First-principles data

When awaruite (FeNi3) (+1.5% uniaxial strain along [001], other dimensions held) is calculated with r²SCAN, the density of states at the Fermi level is 0.623 states/eV per atom, the spin polarization near E_F is -58.17 %, the maximum site-projected spin moment is 3.203 Bohr magnetons, the ΔE vs. the undeformed cell is 2.142 meV per atom and the uniaxial tensile stress (negative in compression) is 4.293 GPa. In experiments on unstrained FeNi3 (Cu3Au type, Pm-3m), the ordered moment is 2.99 μB (for Fe, ordered state).